r2SCAN-D4//ωB97X-D3(BJ) predicts that the gas-phase electron-impact dissociative ionization e + VOBr → VO⁺ + Br + 2e (remark: not checked against measurements) has a thermodynamic threshold (T = 0 K) of 11.28 eV.
optB88-vdW//rev-vdW-DF2 predicts that SiH4 on Si-terminated C54 TiSi2(111) with a preadsorbed chlorine density of 10.3 × 10¹⁴ atoms/cm² (1.36 nm² cell) (remark: the same calculation in rev-vdW-DF2 missed its lab check on clean surfaces; the surface itself rearranges; the layer rearranges into a lower form than its reference; the layer has a lower arrangement that the search missed; may include a further rebuilding of the surface) has a surface binding energy of the adsorbate, Eb (negative if bound) of -0.27 eV.